Calculated properties

With HSE06, we obtain for a (100) slab of AgSbS (Pnma, No. 62) (6.2 Å film) a computed band gap of 0.98 eV. Calculations on CuAgIrBr6 (R3) with r2SCAN+D3(BJ)-ATM (remark: doubtful: it includes the strain energy of another functional's geometry) yield an energy of formation of -0.57 eV/atom. Calculations on Zr(Hf)⁰ in HfZrAs2S2 (C2, No. 5) (30-atom cell) with r2SCAN yield a mean outward shift of the defect site's first shell of neighbours of 0.013 Å and a largest shift of a host atom of 0.026 Å. Calculations on Ir3Ge (I4/mcm, No. 140) with r2SCAN yield a computed band gap of 0.00 eV. With PET-OMat-S+D3(BJ) (machine-learned potential), we obtain for BaCaSr2Zn2Bi4 (Cm) an energy of formation of -0.66 eV/atom. Calculations on Sc(Hf) (site 2 of 4) in ordered HfS1.25Se0.75 (P3m1, No. 156) (1 in 12) with r2SCAN+D3(BJ) yield a lattice constant a of 3.666 Å, a lattice constant c of 24.06 Å, a mean distance from the doped site to its 6 nearest neighbours of 2.630 Å and a change in volume per atom of -0.342 %. Calculations on a (100) slab of YCuOSe (P4/nmm, No. 129) (9.6 Å film) with LDA yield an electron affinity of 3.20 eV. With HSE06, we obtain for a (010) slab of Sr2ZrO4 (Pbam, No. 55) (15.3 Å film) an electron affinity of 1.03 eV. Calculations on K2Cd2SSe2 (C2/m, No. 12) with OFR2 (remark: doubtful) yield a hole mass (harmonic mean over directions) of 0.705 m_e. With AK13, we obtain for BeSeO (P213) a hole mass (harmonic mean over directions) of 0.941 m_e. With SevenNet-l3i5 (machine-learned potential), we obtain for Mn4PdNi5 (Pmmm, No. 47) (remark: doubtful: it relaxed to a cell whose proportions differ from the given one's by over 8%) a bulk modulus of 159 GPa. Calculations on Al substituting for Ga (7-fold site) in Y3Cu2Ga7 (C2/m) (1 in 21) with r2SCAN yield a density of states within about 0.4 eV of the Fermi level of 0.298 states/eV per atom.